## ordered Ba0.5Sr0.5ZrO3 (P4/mmm), (001)-plane biaxial strain: +3.6%
PBEsol results
mean in-plane stress, positive in tension: 11.07 GPa

## Tl-2201 (Tl2Ba2CuO6) (I4/mmm), (100) in-plane biaxial strain of +2.25%, no out-of-plane cell relaxation
PBE results
remark: doubtful
mean in-plane stress, positive in tension: 3.170 GPa

## Hf8 O13 (R-3), (10-10)-plane biaxial strain: -1.6%
PBE results
mean in-plane stress, positive in tension: -3.594 GPa

## PtSn4 (Ccce), +1.5% biaxial strain in the (001) plane
rSCAN results
mean in-plane stress, positive in tension: 1.773 GPa